When a two-dimensional crystal of monoclinic HfTaTe4 [P2/m] (number of layers: 2) is calculated with DFT (LDA), the electronic density of states near the Fermi level (within about 0.2 eV) is 0.537 states/eV per atom.
We ran DFT-PBEsol on the (010) Co2Si-type dinickel germanide surface (7.6 Å thin film) and found that its electronic density of states near the Fermi level (within about 0.2 eV) is 0.632 states/eV per atom.
When the (010) surface of NbAl [Cmmm] (6.4 Å film) is calculated with DFT-PBEsol, the electronic density of states near the Fermi level (within about 0.2 eV) is 0.710 states/eV per atom.
When a (11-20)-oriented film of zirconium diboride (ZrB2) (ca. 9 Å thick) is calculated with r²SCAN+rVV10, the electronic density of states near the Fermi level (within about 0.2 eV) is 0.402 states/eV per atom.
We ran WC on the (0001) rhombohedral bismuth surface [R-3m] (15.5 Å thin film) (remark: doubtful) and found that its electronic density of states near the Fermi level (within about 0.2 eV) is 0.133 states/eV per atom.
We ran r²SCAN+SOC on the (100) orthorhombic HfVB2 surface [Pmn2_1] (9.2 Å thin film) and found that its electronic density of states near the Fermi level (within about 0.2 eV) is 0.519 states/eV per atom.
We ran DFT-PBEsol on a (001)-oriented film of TiMo (approximately 10 Å thick, {211} in cubic notation, with hafnium replacing the outermost titanium) and found that its electronic density of states near the Fermi level (within about 0.2 eV) is 1.174 states/eV per atom.
When the (010) monoclinic Co3Al4 surface [Cm] (4.1 Å thin film) is calculated with DFT-PBEsol, the electronic density of states near the Fermi level (within about 0.2 eV) is 1.330 states/eV per atom.
We ran DFT (r2SCAN) on tetragonal LaRhGe3 [I4mm] and found that its electronic density of states near the Fermi level (within about 0.2 eV) is 0.297 states/eV per atom.
When the (100) orthorhombic WCoSi surface [Pnma] (9.0 Å thin film) is calculated with PW91, the electronic density of states near the Fermi level (within about 0.2 eV) is 0.931 states/eV per atom.
We ran WC on a (0001)-oriented film of LiHg3 (ca. 7 Å thick) (remark: doubtful) and found that its electronic density of states near the Fermi level (within about 0.2 eV) is 0.436 states/eV per atom.
We ran vdW-DF-cx on the (100) surface of TaNi3 [Pmmn] (4.2 Å film) and found that its electronic density of states near the Fermi level (within about 0.2 eV) is 0.730 states/eV per atom.
We ran DFT (LDA) on the (001) C11b tungsten disilicide surface (3.9 Å thin film) and found that its electronic density of states near the Fermi level (within about 0.2 eV) is 1.128 states/eV per atom.
When orthorhombic PdNiSi2 [Pmn2_1] is calculated with DFT (LDA), the electronic density of states near the Fermi level (within about 0.2 eV) is 0.307 states/eV per atom.
We ran AM05 on the (11-20) surface of RbLi4La [P6/mmm] (7.8 Å film) and found that its electronic density of states near the Fermi level (within about 0.2 eV) is 0.726 states/eV per atom.
We ran DFT-PBEsol on the (100) orthorhombic PdNiGe2 surface [Pmn2_1] (7.0 Å thin film) and found that its electronic density of states near the Fermi level (within about 0.2 eV) is 0.467 states/eV per atom.
When monoclinic TaNbS2Se2 [Cm] is calculated with PBE+D3(BJ), the electronic density of states near the Fermi level (within about 0.2 eV) is 0.680 states/eV per atom.
When monoclinic InSbTe3 [C2/m] is calculated with r²SCAN+rVV10 (remark: doubtful), the electronic density of states near the Fermi level (within about 0.2 eV) is 0.157 states/eV per atom.
We ran DFT-PBEsol on a (100)-oriented film of RuCo2 (film thickness ca. 9 Å, Miller–Bravais indices {10-12} in the underlying hexagonal lattice) and found that its electronic density of states near the Fermi level (within about 0.2 eV) is 1.272 states/eV per atom, its spin polarisation near the Fermi level is -12.02 % and its largest atomic spin magnetic moment is 1.730 μB.
When the (111) surface of Pd [Fm-3m] (17.9 Å film) is calculated with DFT-PBE, the electronic density of states near the Fermi level (within about 0.2 eV) is 2.206 states/eV per atom.
When cubic manganese (Mn) [Fm-3m] is calculated with DFT-PBE (remark: doubtful), the electronic density of states near the Fermi level (within about 0.2 eV) is 1.485 states/eV per atom and the avg. Fermi velocity vF is 3.981 10⁵ m/s.
When tetragonal MgHg2 [I4/mmm] is calculated with DFT (LDA), the electronic density of states near the Fermi level (within about 0.2 eV) is 0.286 states/eV per atom and the avg. Fermi velocity vF is 10.09 10⁵ m/s.
When a (101)-oriented film of MoNi (approximately 11 Å thick, {111} in cubic notation, with platinum replacing the outermost nickel) is calculated with DFT (LDA), the electronic density of states near the Fermi level (within about 0.2 eV) is 1.047 states/eV per atom.
We ran DFT (r2SCAN) on the (001) monoclinic CoNiSi4 surface [C2/m] (12.9 Å thin film) and found that its electronic density of states near the Fermi level (within about 0.2 eV) is 0.342 states/eV per atom.